DFT results

clean Cu(111), F atom (bonded to Hf, and to Cu of the surface; one of 2 alike) of intact adsorbed HfF4, coverage = 1.14/nm2
functional: r²SCAN ΔSCF on r²SCAN+rVV10 geometries
remark: not checked against measurements
F 1s XPS chemical shift referenced to F bonded to Hf in the free HfF4 molecule after addition of the adsorbate-free surface's work function: -3.61 eV
F 1s CLS in the initial-state approximation, relative to F bonded to Hf in gas-phase HfF4, after addition of the adsorbate-free slab's work function: -0.63 eV
core-hole screening part of the F 1s CLS relative to F bonded to Hf in an isolated HfF4 molecule, with the pre-adsorption surface work function added to the binding energy: -2.98 eV

clean GaN(10-10), reaction Zn (adatom) + Ga (top layer) → Zn (top layer) + Ga (adatom) (an adatom's exchange into the top layer), 1.32 nm² cell
functional: transition-state theory on HSE06-D3(BJ)//r²SCAN+rVV10
remark: not checked against measurements
log10(k/s⁻¹) at 700 °C: 6.3
log10(k/s⁻¹) at 900 °C: 7.5
log10(k/s⁻¹) at 1100 °C: 8.2

Si dangling bond back-bonded to two Si and one O near the interface of the HfO2/SiO2/Si(001) stack, 0.5 Å into the Si from interface 4, the lower (001) face of Si against SiO2, total charge -1, reaction: Si-H + H in a bond of the channel → bare Si + H2
functional: DFT-HSE06
remark: one path at one site in one model; the bonds that change differ from those named; the products have a lower arrangement; this method missed its lab check
reverse barrier: 0.69 eV
total-energy change from initial to final state: 0.83 eV

heterobilayer with PtS2 on top of polar CuInP2S6, √3×√3 on 1×1, 30° twist, polar layer lattice-matched by strain, its polarization P directed away from PtS2, contact at its Cu-free surface
functional: rev-vdW-DF2 with spin-orbit coupling
remark: not checked against measurements
valence band maximum relative to the vacuum above (at 0.67 of the way from Γ to M in the supercell's folded zone): -6.337 eV
layer 1 contribution to the VBM (layers counted from the bottom): 13 %
layer 2 contribution to the VBM (layers counted from the bottom): 87 %
EC(supercell Γ) − E_vac(top): -5.084 eV
layer-projected weight of the conduction band minimum (CBM) on layer 1 from the bottom: 97 %
layer-projected weight of the conduction band minimum (CBM) on layer 2 from the bottom: 3 %

gas-phase reaction SiH2(CH3)2 → SiH2CH3 + CH3
functional: r²SCAN+rVV10//PBE0-D3(BJ)
remark: not checked against measurements
heat of reaction, ΔH, at 298 K: 348.6 kJ/mol

BCl2 adsorbed on Ni(111)
functional: optB88-vdW//rev-vdW-DF2
remark: the same calculation in rev-vdW-DF2 missed its lab check
formation energy (gas-phase references: HCl, BH3, H2): -2.85 eV

gas-phase oxidative addition Ru(cymene) + H2 → RuH2(cymene), cymene: p-cymene
functional: ωB97X-D3(BJ) (ωB97X-V for some structures)
change in entropy from reactants to products at 298 K and 1 bar: -132.3 J/(mol K)
ΣZPE(products) − ΣZPE(reactants): 19.5 kJ/mol

reaction IrCl(CO)3(g) + HCOOH(g) → Ir(s) + CO2(g) + 3 CO(g) + 1/2 H2(g) + HCl(g)
functional: ωB97M-V with measured sublimation enthalpies
remark: this method missed its lab check
reaction enthalpy at 298 K: 0.97 eV

NiSi (space group Pnma), chlorine displaced off-center from the nickel lattice site
functional: DFT-PBEsol
remark: not checked against measurements; a host atom left its site as it relaxed
defect formation energy relative to the lowest-energy Cl site at the Ni-rich limit where a native defect becomes spontaneous: 3.63 eV
defect formation energy relative to the lowest-energy Cl site at the Si-rich limit where a native defect becomes spontaneous: 0.00 eV
formation energy relative to the most stable Cl site, at the midpoint of the chemical potential range: 1.57 eV

gas-phase reaction cyclo[C(CH2CH3)(SiI3)CHCHCHCH] → cyclo[CHCHCHCHCI(CH2CH3)] + SiI2
functional: optB88-vdW//PBE0-D3(BJ)
remark: not checked against measurements
heat of reaction, ΔH, at 298 K: 239.5 kJ/mol

model native oxide of W: a-WO3, 4.1 OH nm⁻², tricarbonyl(trimethylenemethane)ruthenium adsorbed on a full inhibitor layer of (dimethylamino)trimethylsilane (bound by SiMe3(NMe2) + H* → SiC3H9* + C2H7N; 2.7 per nm²), simulation cell cross-section 1.46 nm²
functional: ωB97M-V//r²SCAN+rVV10
remark: not checked against measurements; one patch of a glass that a learned potential made
energy of molecular adsorption, with negative values meaning bound: -0.51 eV

CuAl2 (space group I4/mcm), (211) surface, outer planes as cut: Al/Al/Al/Cu at depths of 0.0/0.1/0.4/0.7 Å, axes: 6.0 × 6.0 × 4.9 Å
functional: r²SCAN+rVV10//rev-vdW-DF2
remark: not checked against measurements
electron work function: 4.4 eV

the transition state for diffusion of Si into the Al/Sc-terminated Al3Sc(111) surface, 1.1 Si atoms/nm², between its most stable site on the surface and that up to 2.15 Å deep
functional: rev-vdW-DF2
remark: the saddle leads to a state with a displaced host atom
z(Si) − z(top atoms of clean surface): 1.14 Å
Si–Al NN distance: 2.40 Å
atoms-in-molecules (AIM) charge of silicon: -1.60 e

clean Mo(110), reaction BuCN → C5H8N* + H* (by C-H scission; BuCN = pentanenitrile), simulation cell cross-section 1.12 nm²
functional: r²SCAN+rVV10
remark: not checked against measurements
reaction energy from the separated reactants to the adsorbed products, with the surface annealed: -3.98 eV

silanol-terminated SiO2(101) in the α-cristobalite structure, αOH = 4.9 OH/nm² (single silanols only), reaction O-Hf(C5H5)(NMe2)2* + H2O + H2O → O-Hf(C5H5)(NMe2)(OH)* + HNMe2 + H2O (co-reactant's ligand exchange; following O-H* + HfCp(NMe2)3 → O-Hf(C5H5)(NMe2)2* + HNMe2; the grafted Hf is bonded to one O of the surface), periodic surface cell, 1.63 nm²
functional: ωB97M-V//r²SCAN+rVV10
remark: not checked against measurements
E_coads of both molecules before reaction, negative = bound: -0.56 eV
reaction energy from separated reactants to separated products: -0.50 eV
energy of reaction from isolated reactants to isolated products, at the best site identified: -0.61 eV
reaction energy ΔE, separated reactants → adsorbed products (before desorption): -1.49 eV
total E_des of the two product gases: 0.99 eV

clean Rh(111), N atom (bonded to 3 C, and to Rh of the surface) of intact adsorbed NMe3, coverage = 1.01/nm2
functional: r²SCAN ΔSCF on r²SCAN+rVV10 geometries
remark: not checked against measurements
core-level N 1s binding-energy shift (relative to N bonded to 3 C in gaseous NMe3, after adding the adsorbate-free surface's work function): 0.49 eV
initial-state part of the N 1s shift (relative to N bonded to 3 C in gaseous NMe3, after adding the adsorbate-free surface's work function): 3.33 eV
final-state (screening) part of the N 1s shift (relative to N bonded to 3 C in gaseous NMe3, after adding the adsorbate-free surface's work function): -2.84 eV